Simulation summary

HfIrCoAl (F-43m) by HSE06 -> calculated bandgap energy 0.00 eV
Ti10ON (P-1) by PBEsol -> average DOS within approximately ±0.4 eV of the Fermi level 0.876 states/eV per atom, Ti5O–Ti5N mixing energy (C2/c endmembers as reference) -2.932 meV atom⁻¹
ordered Sn0.5Ge0.5Se0.5Te0.5(010) slab (R3m), 6.3 Å film by HSE06 -> conduction band minimum below the vacuum level 4.04 eV
SrTlSCl (R3m), N substituting for S, 1 in 7 by HSE06 -> calculated E_gap (HOMO-LUMO) 1.712 eV, total magnetization of the cell 1 μB
TaW2S6 (Cm), sheet, 1 layer by r2SCAN+D3(BJ) -> cleavage energy 0.49 J m⁻²
BaAl4O7 (C2/c), neutral V_Al defect (site 2 of 2), 48-atom cell, from the pure elements by BEEF-vdW (remark: doubtful: it includes the strain energy of another functional's geometry) -> formation energy E_f 12.75 eV
K4ZnSb2 (R-3m) by HSE06 -> calculated bandgap energy 1.45 eV
BSe (Fmm2), sheet, 2 layers by LDA (remark: doubtful: the result may owe much to the strain of another method's geometry) -> calculated bandgap energy 2.16 eV